DFT results

[r2SCAN+D3(BJ)] AuPS₂ (Cm, #8), uniaxially strained by +2.4% along [001], zero transverse strain: energy relative to the unstrained structure = 2.809 meV atom⁻¹, longitudinal stress in uniaxial tension (+) or compression (−) = 1.704 GPa
[r2SCAN] Mg₃STe₂ (P3̄m1, #164), (101̄0)-plane biaxial strain: +2%: energy relative to the unstrained structure = 6.455 meV atom⁻¹, average in-plane normal stress (+ tensile, − compressive) = 2.146 GPa
[PET-OMAD-S (machine-learned potential)] ordered Hf₁.₅Ti₀.₅Rh (P4mm, #99), (001)-plane biaxial strain: -0.75%: energy relative to the unstrained structure = 1.130 meV atom⁻¹, average in-plane normal stress (+ tensile, − compressive) = -1.362 GPa
[SevenNet-0 (machine-learned potential)] InGa2Al2As5 (I-4m2), -1.5% uniaxial strain along [110]: energy relative to the unstrained structure = 0.897 meV atom⁻¹, longitudinal stress in uniaxial tension (+) or compression (−) = -0.769 GPa
[r2SCAN+D3(BJ)-ATM+SOC] InGa₃P₃Sb (P3m1, #156), (112̄0)-plane biaxial strain: -1.6%: energy relative to the unstrained structure = 5.753 meV atom⁻¹, average in-plane normal stress (+ tensile, − compressive) = -2.488 GPa
[PET-OMAD-S (machine-learned potential)] ordered Ge₀.₁₂₅Si₀.₈₇₅ (P3m1, #156), (101̄0)-plane biaxial strain: -0.5%: energy relative to the unstrained structure = 0.540 meV atom⁻¹, average in-plane normal stress (+ tensile, − compressive) = -0.873 GPa
[PET-MAD-S 1.6 (machine-learned potential)] C11b MoGe₂, -3.6% axial strain in the [100] direction: energy relative to the unstrained structure = 16.75 meV atom⁻¹, longitudinal stress in uniaxial tension (+) or compression (−) = -9.964 GPa
[rVV10] Bi₂STeCl₂ (P3m1, #156), +1% axial strain in the [0001] direction: energy relative to the unstrained structure = 0.197 meV atom⁻¹, longitudinal stress in uniaxial tension (+) or compression (−) = 0.200 GPa
[optB86b-vdW] In2GaAsPSb (Cm), +3.38% shear strain between [100] and [010]: energy relative to the unstrained structure = 2.131 meV atom⁻¹, shear stress = 0.724 GPa
[PBEsol] MgSiO₃ post-perovskite (Cmcm, #63), +3.38% shear, axes [010] and [100]: energy relative to the unstrained structure = 2.205 meV atom⁻¹, shear stress = 2.545 GPa
[MS-B86bl] Si₄C₃Ge (Pmm2, #25), (001)-plane biaxial strain: -1% (remark: doubtful): energy relative to the unstrained structure = 2.528 meV atom⁻¹
[LAK] In₂NP (P3m1, #156), (0001)-plane biaxial strain: -1.5%: energy relative to the unstrained structure = 5.641 meV atom⁻¹, average in-plane normal stress (+ tensile, − compressive) = -2.694 GPa
[PET-OMAD-S (machine-learned potential)] TiAu₄ (I4/m, #87), (110)-plane biaxial strain: +1.6%: energy relative to the unstrained structure = 4.733 meV atom⁻¹, average in-plane normal stress (+ tensile, − compressive) = 2.882 GPa
[PET-MAD-S 1.6 (machine-learned potential)] Cd4ZnSeTe4 (I-4m2), -1.5% biaxial strain in the (001) plane: energy relative to the unstrained structure = 2.091 meV atom⁻¹, average in-plane normal stress (+ tensile, − compressive) = -0.697 GPa
[r2SCAN] RbK₃Na₂As₂ (P3m1, #156), -3% axial strain in the [112̄0] direction: energy relative to the unstrained structure = 3.039 meV atom⁻¹, longitudinal stress in uniaxial tension (+) or compression (−) = -0.993 GPa
[PET-OMat-S (machine-learned potential)] α-CaF₂, +1.5% axial strain in the [110] direction: energy relative to the unstrained structure = 0.874 meV atom⁻¹, longitudinal stress in uniaxial tension (+) or compression (−) = 1.322 GPa